GGA-PBEsol predicts that ZnSnSSe (space group Cm, No. 8) has a static permittivity of 15.3.
r2SCAN+rVV10 gives Ti2GaN (space group R-3m, No. 166) (applied [1-100]–[0001] shear of +0.75%) a density of states within about 0.2 eV of the Fermi level of 0.395 states/eV per atom, a mean Fermi velocity of 3.622 10⁵ m/s, an energy relative to the unstrained cell of 0.236 meV/atom and a shear stress of 0.793 GPa.